First-principles data

- Pb4C3Ge in Amm2: BLYP density of states within about 0.2 eV of the Fermi energy 0.269 states/eV per atom
- HfNbGe2Si2 in C2, #5, [010] axis strained uniaxially by +1%: WC density of states within about 0.2 eV of the Fermi energy 0.295 states/eV per atom